Computed values

Sc4IrAu2Zn in R-3m / r2SCAN / imaginary part of the interband dielectric function at 3 eV 9.4 / imaginary part of the interband dielectric function at 5 eV 9.2
La3Pt4Al4 in Immm / r2SCAN / imaginary part of the interband dielectric function at 3 eV 14 / imaginary part of the interband dielectric function at 5 eV 6.8
RbK2In3Br6 in C2/m / HSE06 / theoretical lowest direct bandgap 3.39 eV / theoretical band gap including spin-orbit coupling 3.33 eV
Li2InIO6 in R3 / r2SCAN / mh (∥ ab) 5.3 mₑ / hole effective mass along [001] 3.9 mₑ
LaRh2B2 in I4/mmm / r2SCAN / reflectance (λ = 450 nm) 42 % / reflectance (λ = 550 nm) 43 % / reflectance (λ = 633 nm) 48 % / reflectance (λ = 650 nm) 50 %
LiSbAt4 in C2/m / r²SCAN+rVV10 / m*_DOS,h 1.4 mₑ / effective density of states in the valence band at room temperature 4.2e+19 per cm³ / energy spacing of the two uppermost valence bands 0.10 eV
Cs2SrP2O7 in C2/c / r²SCAN shifted to the HSE06 gap / direct absorption onset at α = 1 μm⁻¹ 7.62 eV / theoretical onset energy in excess of the band gap Eg 0.88 eV / direct absorption onset at α = 10 μm⁻¹ 8.21 eV / direct contribution to the absorption coefficient at 589 nm 0.00 per μm / photovoltaic efficiency limit of a 0.5 μm film from direct optical transitions 0.0 %
HgUO2(TeO3)2 in C2/m / r2SCAN / r2SCAN gap without SOC 2.33 eV
C10H10CuN2O4 in P-1 / r²SCAN+rVV10 / formation energy per atom -0.31 eV atom⁻¹
CaBiCrO5 in Pbca / r²SCAN+U / number of electrons in occupied 2p states per O atom 4.9 / mean energy of the filled oxygen 2p states measured from the valence band edge -3.93 eV
HfTaAlC in P-6m2 / r2SCAN / imaginary part of the interband dielectric function at 3 eV 14 / imaginary part of the interband dielectric function at 5 eV 9.7
TaNbMo in Fmm2 / r2SCAN / unscreened plasma energy of the conduction electrons 7.64 eV / minimum principal-axis bare plasma energy ħω_p,min 7.08 eV / lowest-energy plasmon 23.01 eV / plasmonic FOM (−Re ε/Im ε) at 633 nm 0.15 / solar-weighted absorptance of an optically thick sample 32 % / T_lum (film thickness 10 nm) 18 %